DFT (r2SCAN) run on SrY4S6 (space group Cmcm) finished: elastic stiffness C44 = 30.4 GPa, elastic stiffness C55 = 34.6 GPa, elastic stiffness C66 = 62.5 GPa
DFT (r2SCAN) run on SrAgF4 (space group C2/m) finished: elastic stiffness C46 = -0.7 GPa
DFT (r2SCAN) run on SrIrSi (space group P213) finished: elastic stiffness C11 = 108 GPa, elastic stiffness C12 = 83.6 GPa, elastic stiffness C44 = 23.5 GPa
DFT (r2SCAN) run on TiAuIn2 (space group P4/mmm) finished: elastic stiffness C11 = 139 GPa, elastic stiffness C12 = 66.6 GPa, elastic stiffness C13 = 79.0 GPa, elastic stiffness C33 = 146 GPa, elastic stiffness C44 = 48.6 GPa, elastic stiffness C66 = 49.6 GPa
DFT (r2SCAN) run on CuCrSnS4 (space group Imma) finished: elastic stiffness C11 = 148 GPa, elastic stiffness C12 = 44.3 GPa, elastic stiffness C13 = 63.2 GPa, elastic stiffness C22 = 159 GPa, elastic stiffness C23 = 66.2 GPa, elastic stiffness C33 = 136 GPa
r2SCAN+U+rVV10 run on Tl2Ni(H2P2O7)2·2H2O (space group P-1) finished: elastic stiffness C44 = 13.7 GPa, elastic stiffness C55 = 6.0 GPa, elastic stiffness C66 = 10.2 GPa, elastic stiffness C14 = -0.3 GPa, elastic stiffness C15 = 4.3 GPa, elastic stiffness C16 = 7.6 GPa
DFT (r2SCAN) run on SrNi2B2C (space group I4/mmm) finished: elastic stiffness C11 = 239 GPa, elastic stiffness C12 = 107 GPa, elastic stiffness C13 = 104 GPa, elastic stiffness C33 = 250 GPa, elastic stiffness C44 = 65.1 GPa, elastic stiffness C66 = 97.7 GPa
DFT (r2SCAN) run on LiBa5Nb4O15 (space group R-3m) finished: elastic stiffness C11 = 244 GPa, elastic stiffness C12 = 80.0 GPa, elastic stiffness C13 = 74.6 GPa, elastic stiffness C33 = 240 GPa, elastic stiffness C44 = 58.0 GPa, elastic stiffness C14 = 10.8 GPa
r2SCAN+rVV10 run on C6H8O4Zn (space group P2/c) finished: elastic stiffness C11 = 43.2 GPa, elastic stiffness C12 = 19.0 GPa, elastic stiffness C13 = 21.0 GPa, elastic stiffness C22 = 38.9 GPa, elastic stiffness C23 = 8.5 GPa, elastic stiffness C33 = 33.7 GPa
r2SCAN+rVV10 run on ZnMn2O8 (space group P-3) finished: elastic stiffness C15 = 0.3 GPa
DFT (r2SCAN) run on Zr5N6 (space group C2/m) finished: elastic stiffness C46 = 9.9 GPa
r2SCAN+rVV10 run on BaAgP (space group P-6m2) finished: elastic stiffness C11 = 125 GPa, elastic stiffness C12 = 43.9 GPa, elastic stiffness C13 = 25.9 GPa, elastic stiffness C33 = 96.2 GPa, elastic stiffness C44 = 27.9 GPa
DFT (r2SCAN) run on Mg6NiAg2 (space group P-62m) finished: elastic stiffness C11 = 92.8 GPa, elastic stiffness C12 = 48.8 GPa, elastic stiffness C13 = 46.1 GPa, elastic stiffness C33 = 69.3 GPa, elastic stiffness C44 = 35.6 GPa
DFT (r2SCAN) run on Sr3ScTa2O9 (space group P-3m1) finished: elastic stiffness C11 = 298 GPa, elastic stiffness C12 = 107 GPa, elastic stiffness C13 = 126 GPa, elastic stiffness C33 = 282 GPa, elastic stiffness C44 = 112 GPa, elastic stiffness C14 = -24.9 GPa
r2SCAN+rVV10 run on C2H4LiNaO5 (space group P-1) finished: elastic stiffness C24 = -4.9 GPa, elastic stiffness C25 = 3.3 GPa, elastic stiffness C26 = -4.7 GPa, elastic stiffness C34 = -7.7 GPa, elastic stiffness C35 = 3.3 GPa, elastic stiffness C36 = -1.6 GPa
DFT (r2SCAN) run on Sc8PdZn2 (space group C2/m) finished: elastic stiffness C11 = 102 GPa, elastic stiffness C12 = 51.4 GPa, elastic stiffness C13 = 57.7 GPa, elastic stiffness C22 = 104 GPa, elastic stiffness C23 = 53.9 GPa, elastic stiffness C33 = 104 GPa
DFT (r2SCAN) run on SrY2Si3O10 (space group P-1) finished: elastic stiffness C24 = 2.3 GPa, elastic stiffness C25 = 7.4 GPa, elastic stiffness C26 = -2.4 GPa, elastic stiffness C34 = 18.1 GPa, elastic stiffness C35 = -7.6 GPa, elastic stiffness C36 = -12.4 GPa
r2SCAN+rVV10 run on CuAsF5 (space group C2/c) finished: elastic stiffness C11 = 64.3 GPa, elastic stiffness C12 = 17.7 GPa, elastic stiffness C13 = 36.8 GPa, elastic stiffness C22 = 34.9 GPa, elastic stiffness C23 = 8.7 GPa, elastic stiffness C33 = 67.9 GPa
DFT (r2SCAN) run on Fe3Pd12Ga (space group P4/mmm) finished: elastic stiffness C11 = 240 GPa, elastic stiffness C12 = 154 GPa, elastic stiffness C13 = 159 GPa, elastic stiffness C33 = 236 GPa, elastic stiffness C44 = 90.7 GPa, elastic stiffness C66 = 88.7 GPa
r2SCAN+rVV10 run on C10H24CdCl2N4S2 (space group P-1) finished: elastic stiffness C24 = 2.9 GPa, elastic stiffness C25 = 0.9 GPa, elastic stiffness C26 = -1.4 GPa, elastic stiffness C34 = 0.4 GPa, elastic stiffness C35 = 0.2 GPa, elastic stiffness C36 = 0.7 GPa
DFT (r2SCAN) run on Nd4B4O11F2 (space group C2/c) finished: elastic stiffness C11 = 262 GPa, elastic stiffness C12 = 94.0 GPa, elastic stiffness C13 = 85.1 GPa, elastic stiffness C22 = 258 GPa, elastic stiffness C23 = 117 GPa, elastic stiffness C33 = 255 GPa
DFT (r2SCAN) run on YAuO3 (space group P2_1/m) finished: elastic stiffness C11 = 191 GPa, elastic stiffness C12 = 78.0 GPa, elastic stiffness C13 = 95.9 GPa, elastic stiffness C22 = 299 GPa, elastic stiffness C23 = 90.6 GPa, elastic stiffness C33 = 302 GPa
DFT (r2SCAN) run on Y3IrSn3 (space group C2/m) finished: elastic stiffness C44 = 57.3 GPa, elastic stiffness C55 = 32.4 GPa, elastic stiffness C66 = 37.8 GPa, elastic stiffness C15 = 0.4 GPa, elastic stiffness C25 = 2.6 GPa, elastic stiffness C35 = 4.5 GPa
DFT (r2SCAN) run on Ti8Mo2Ir (space group C2/m) finished: elastic stiffness C11 = 226 GPa, elastic stiffness C12 = 117 GPa, elastic stiffness C13 = 112 GPa, elastic stiffness C22 = 240 GPa, elastic stiffness C23 = 103 GPa, elastic stiffness C33 = 237 GPa